First-principles data

- RbKCu2Te2 (P2/m): DFT (r2SCAN) calculated direct gap Eg^dir 0.86 eV
- Cd2SbBr2 (P21/c): r2SCAN+D4 bulk modulus B0 27 GPa
- Si2O4Se (R-3m): hybrid DFT (HSE06) calculated energy band gap 3.52 eV
- Ti22WO48 (P2/m): r2SCAN+U G 113 GPa, modulus of elasticity in tension 289 GPa
- Sc2VO5 (Cmc21): r2SCAN+rVV10 G 66 GPa, modulus of elasticity in tension 176 GPa
- Co2GeO6 (P42/mnm): DFT (r2SCAN) max. atomic moment 0.61 μB, magnetization 0.29 T, magnitude of the spin polarisation P at the Fermi energy 100 %, energy change from FM to the most stable non-FM ordering 10.3 meV per magnetic atom
- RuGe2 (C2/m): DFT (r2SCAN) formation energy per atom -0.23 eV atom⁻¹
- tetragonal tungstia (P4/ncc): DD-r2SCANH with spin-orbit coupling calculated energy band gap 2.71 eV; vs expt.: WO3 (P21/c): band gap 2.8 eV (approximate)
- HgBeTe2 (P-4m2): DFT (r2SCAN) bulk modulus B0 49 GPa
- CsRbSc4Hf6N12 (P2/m): DFT (PBEsol) magnetization M 0.00 Bohr magnetons per atom
- La2Ni7Al3 (P2/m), (101) surface, no spin: DFT (r2SCAN) surface energy σ 1.49 J/m²
- WMo2Ni3Pd3 (Pbcm): DFT (r2SCAN) G 78 GPa, modulus of elasticity in tension 213 GPa
- PtZn3 (Cm): DFT (r2SCAN) bulk modulus B0 135 GPa
- (10-13)-oriented Ta4Rh3 surface (P6/mmm): DFT (r2SCAN) surface energy σ 2.47 J/m²
- (001)-oriented K4AgBiSe surface (Imma): r2SCAN+rVV10 surface energy σ 0.38 J/m²
- orthorhombic inverse perovskite Ca3SiO (Pnma), La on the Ca site (LaCa): derived from HSE06, and from a hydrogen-like model (on r2SCAN+rVV10's band mass), and from the study of a defect (r2SCAN+rVV10, against HSE06's band edges) formation energy of the ionised lanthanum dopant for a Fermi level at the conduction band edge 0.77 eV